{"compound": "H-terminated Ge(110) with one H per top-layer Ge atom", "system": "etch step (*Ge)(*GeH)2Ge• + HCl(g) → (*Ge)(*GeH)2GeCl + H(g) (the dangling bond taking Cl from HCl), surface unit cell of 1.36 nm²", "method": "r2SCAN+rVV10", "length of the newly formed Ge-Cl bond in the product [Å]": 2.21}